Compound  Space group  System  Method  Surface formation energy [J m⁻²]
Y2Pt2In3  C2/m  (100) surface, 9.5 Å film  r2SCAN  1.2